Computed values

| Crystal | System | Method | Remark | Gallium-71 quadrupolar coupling C_Q [MHz] |
|---|---|---|---|---|
| a-InGaZnO4 (low density, 5.24 g/cc) | Ga atom (bonded to 4 O; 3.22 Å from the defect) at an O vacancy holding two H (charge 0; as two H on metals; the missing O was bonded to 2 In and 2 Zn; nearest metals In at 1.9 Å, In at 2.2 Å, Zn at 2.3 Å, Zn at 2.3 Å and Ga at 3.4 Å) | LAK on r²SCAN geometries | such values missed their lab check; a learned potential made the glass | 26.0 |